Computed values

| Formula | Space group | System | measured | Method | Remark | Result |
|---|---|---|---|---|---|---|
| ordered NiSi0.25Ge0.75 | Pm | +1.5% biaxial strain in the (010) plane | - | DFT-LDA | - | density of states within about 0.2 eV of the Fermi level 0.274 states/eV per atom; mean in-plane stress, positive in tension 2.730 GPa |
| WCoCu | I4mm | - | - | r²SCAN | - | density of states within about 0.2 eV of the Fermi level 0.606 states/eV per atom; mean Fermi velocity 1.733 10⁵ m/s |
| MAX-phase Ti2GaC | - | -2.4% uniaxial strain along [0001] | - | GGA-PBEsol | - | density of states within about 0.2 eV of the Fermi level 0.341 states/eV per atom; energy relative to the unstrained cell 6.637 meV/atom; uniaxial stress, positive in tension -6.459 GPa |
| Ru7Rh2Ni | P3m1 | -4.5% biaxial strain in the (0001) plane, other dimensions held | - | HISS | - | density of states within about 0.2 eV of the Fermi level 0.564 states/eV per atom; energy relative to the unstrained cell 158.2 meV/atom; mean in-plane stress, positive in tension -49.77 GPa |
| LaPtPd2Ga2 | Cmmm | -3.6% biaxial strain in the (010) plane | - | WC | - | density of states within about 0.2 eV of the Fermi level 0.579 states/eV per atom |
| TbNiC2 | Amm2 | - | - | r²SCAN | - | density of states within about 0.2 eV of the Fermi level 0.775 states/eV per atom; mean Fermi velocity 1.580 10⁵ m/s; spin polarisation near the Fermi level -57.40 %; largest spin moment on one atom 6.000 μB |
| MnPt3Pd | Imm2 | - | - | r²SCAN-L | not the ground state | density of states within about 0.2 eV of the Fermi level 1.107 states/eV per atom; spin polarisation near the Fermi level 17.97 %; largest spin moment on one atom 3.852 μB |
| Y4Pt3Ga | Pmm2 | -1% biaxial strain in the (001) plane | - | DFT-LDA | - | density of states within about 0.2 eV of the Fermi level 0.713 states/eV per atom |
| In2PbFeCl6 | R-3 | -1.6% uniaxial strain along [11-20] | - | GGA-PBEsol | doubtful | density of states within about 0.2 eV of the Fermi level 0.757 states/eV per atom |
| Mn3CoNi4 | I4/mmm | - | - | GGA-PBEsol | - | density of states within about 0.2 eV of the Fermi level 1.320 states/eV per atom; spin polarisation near the Fermi level 5.10 %; largest spin moment on one atom 2.660 μB |
| Hf2Zr2Al3 | P6/mmm | -1% biaxial strain in the (0001) plane | - | N12-SX | - | density of states within about 0.2 eV of the Fermi level 0.302 states/eV per atom |
| L12 Fe3Pt | Pm-3m | +1.5% uniaxial strain along [110] | - | GGA-PBEsol | doubtful: the cells may differ in a second way, such as a distortion that only some of them made, so their differences needn't come from the stated change | density of states within about 0.2 eV of the Fermi level 1.105 states/eV per atom |
| B2 MnPd | Pm-3m | -3% biaxial strain in the (111) plane, other dimensions held | unstrained MnPd (P4/mmm): ordered moment 4.4 μB (for Mn, neutron diffraction) | r²SCAN | not the ground state | density of states within about 0.2 eV of the Fermi level 0.487 states/eV per atom; spin polarisation near the Fermi level -46.86 %; largest spin moment on one atom 4.084 μB; energy relative to the unstrained cell 30.64 meV/atom; mean in-plane stress, positive in tension -12.03 GPa |
| FeRh2Ga | P4/mmm | - | - | SCAN+rVV10 | - | density of states within about 0.2 eV of the Fermi level 0.448 states/eV per atom; mean Fermi velocity 3.977 10⁵ m/s; spin polarisation near the Fermi level -51.17 %; largest spin moment on one atom 3.355 μB |
| V2CS | P63/mmc | - | - | DFT-LDA | - | density of states within about 0.2 eV of the Fermi level 0.645 states/eV per atom |
| MnBiO3 | Pm-3m | - | MnBiO3 (monoclinic perovskite, C2): ordered moment 3.2 μB (for Mn, 20 K, neutron powder diffraction) | r²SCAN+SOC | - | density of states within about 0.2 eV of the Fermi level 0.255 states/eV per atom; largest spin moment on one atom 3.574 μB; largest orbital moment on one atom, in size 0.017 μB |
| Co6BSiGe | P-6 | spins ferromagnetic | - | GGA-PBEsol | - | density of states within about 0.2 eV of the Fermi level 1.067 states/eV per atom; spin polarisation near the Fermi level -44.25 %; largest spin moment on one atom 0.943 μB |
| Fe3PtMn4 | Pmmm | - | - | GGA-PBEsol | - | density of states within about 0.2 eV of the Fermi level 1.358 states/eV per atom |
| ordered Cd0.5Hg0.5O | P4/nmm | - | - | SOGGA | - | density of states within about 0.2 eV of the Fermi level 0.138 states/eV per atom |
| Pd | - | - | - | GGA-PBEsol | - | density of states within about 0.2 eV of the Fermi level 2.225 states/eV per atom; mean Fermi velocity 2.977 10⁵ m/s |
| CaNiO2 | P4/mmm | - | - | TPSS | - | density of states within about 0.2 eV of the Fermi level 0.528 states/eV per atom; mean Fermi velocity 2.543 10⁵ m/s; spin polarisation near the Fermi level -56.11 %; largest spin moment on one atom 0.437 μB |
| Sc4Co2NiZn | R-3m | - | - | r²SCAN | - | density of states within about 0.2 eV of the Fermi level 0.661 states/eV per atom |
| Ga3PBi2 | P4/mmm | on the lattice of In3PBi2 | - | HISS | - | density of states within about 0.2 eV of the Fermi level 0.445 states/eV per atom |
| Heusler MnCo2Si | Fm-3m | +1.6% biaxial strain in the (001) plane | unstrained MnCo2Si (Heusler, Fm-3m): ordered moment 3.57 μB (for Mn) | SCAN | - | density of states within about 0.2 eV of the Fermi level 0.285 states/eV per atom; mean Fermi velocity 5.508 10⁵ m/s; spin polarisation near the Fermi level 99.13 %; largest spin moment on one atom 3.136 μB |